{"compound": "hexagonal LiI", "method": "r²SCAN+rVV10 and r²SCAN", "conduction-band Fröhlich electron–phonon coupling constant": 1.23, "stabilisation energy of the electron polaron [meV]": 52, "e⁻ polaron eff. mass [mₑ]": 0.44, "αh": 2.65, "binding energy of the hole polaron [meV]": 115, "polaronic hole mass [mₑ]": 3.2}
{"compound": "SrCaLaSbO6", "space_group": "Pc", "method": "DFT (r2SCAN)", "conduction-band Fröhlich electron–phonon coupling constant": 2.55, "stabilisation energy of the electron polaron [meV]": 155, "e⁻ polaron eff. mass [mₑ]": 1.1, "mean longitudinal optical phonon energy [meV]": 59}